With GW (G0W0 from PBE), we obtain for MgS3Sn (space group P1, #1) a computed band gap of 1.7 eV.

Calculations on Mo2SSe2Te (space group P3m1) (+1.5% biaxial strain in the (0001) plane, other dimensions held) with WC yield an electron band mass of 0.65 m_0.

Calculations on Cu2GaO4Sc (space group P-3m1, #164) (+1.5% equibiaxial strain in (0001)) with MACE-MPA-0 (machine-learned potential) yield a volume of 13 Å³/atom.

With LDA, we obtain for Sn4S7Se (space group P3m1) (remark: doubtful: it includes the strain energy of another functional's geometry) a heat of formation of -0.5 eV per atom.